Calculated properties

CaC$_8$O$_4$F$_4$·4H$_2$O (P2$_1$/m) was studied in r²SCAN+rVV10, where its exfoliation energy without layer relaxation equals 88.7 meV/Å^2, its repeat distance per layer in the bulk equals 6.61 Å and its shortest distance between atoms in adjacent layers equals 1.77 Å.